Calculated properties

- ordered Mg0.5Zn0.5O [I41/amd, #141]: r²SCAN, without spin-orbit coupling, over all directions electron effective mass m* 0.31 m_0
- ilmenite-type magnesium metagermanate [R-3, #148]: HSE06 with spin-orbit coupling where it matters, over all directions electron effective mass m* 0.36 m_0
- zinc metagermanate (ZnGeO3) [C2/c, #15]: HSE06 with spin-orbit coupling where it matters, over all directions electron effective mass m* 0.31 m_0
- Sn6SiO8 [P63mc]: HSE06 with spin-orbit coupling where it matters, over all directions electron effective mass m* 0.48 m_0
- InBrCl2 [C2/c, #15]: r²SCAN+rVV10 electron effective mass m* 0.51 m_0
- Ga3Al2O6(AsO4) [Pmn21, #31]: r²SCAN+rVV10 electron effective mass m* 0.39 m_0
- silicon carbide (SiC) [Cmc21, #36]: r²SCAN electron effective mass m* 0.66 m_0 [observed: SiC (phase not stated): electron mass = 0.6 m_e (mean value)]
- Ag3Zn8AuSc4O16 [P-3m1, #164]: r²SCAN, over all directions electron effective mass m* 0.54 m_0
- LiGaSe2 [Pna21]: r²SCAN+rVV10, without spin-orbit coupling, over all directions electron effective mass m* 0.31 m_0
- perovskite YGaO3: r²SCAN, without spin-orbit coupling, over all directions electron effective mass m* 0.48 m_0
- NaBiTiO4 [Pca21, #29]: r²SCAN+rVV10 electron effective mass m* 1.36 m_0
- Ga2Si2O7 [P21/c, #14], carriers: electrons: HSE06 with spin-orbit coupling where it matters, over all directions electron effective mass m* 0.41 m_0
- Mg6Zn7InTe7Se7 [R3], carriers: electrons: HSE06 without spin-orbit coupling, over all directions electron effective mass m* 0.42 m_0
- LuAlTe3 [Cmc21], carriers: electrons: HSE06 with spin-orbit coupling where it matters, over all directions electron effective mass m* 0.42 m_0
- K2AgNbS4 [Fddd]: r²SCAN+rVV10 electron effective mass m* 1.93 m_0
- SrGa2SeS3 [Fddd, #70]: r²SCAN, over all directions electron effective mass m* 0.75 m_0